First-principles data

a-HfO₂ with an OH site density of 6.7 sites/nm², reaction C7H8N* + H* → toluidine at a full inhibitor layer of p-toluidine (bound by toluidine + OH* → C7H8N* + H2O; 4.2 per nm²), 1.19 nm² cell by transition-state theory on r2SCAN+rVV10 (remark: this method missed its lab check on layers' densities and losses; one patch of a glass that a learned potential made) -> log10 of the rate constant of desorption of the gaseous product in s⁻¹ (250 °C) 8.4
a-SiO₂ with an OH site density of 4.1 sites/nm², reaction O-H* + Ru(EtCp)2 → O-Ru(EtCp)* + EtCpH (Ru(EtCp)2 = bis(ethylcyclopentadienyl)ruthenium) at a full inhibitor layer of 1,2,4-triazole (bound by triazole + OH* → C2H2N3* + H2O; 3.4 per nm²), less one molecule per cell,, 1.45 nm² cell, gas at 10 Pa by transition-state theory on HSE06-D3(BJ)//r2SCAN+rVV10 (remark: not checked against measurements; one patch of a glass that a learned potential made; the slab has a lower form; with estimated vibrations) -> log10 of the rate constant of desorption of the gaseous product in s⁻¹ (250 °C) 10.9